With PBE+D3, we obtain for the (11-20) surface of HgZnTe2 (R3m) (4.4 Å film) a VBM depth below vacuum of 5.16 eV.
Calculations on ordered Hf0.5Ti0.5N (No. 12) with AM05 yield a D(E) averaged from about 0.4 eV below to about 0.4 eV above EF of 0.378 states/eV per atom.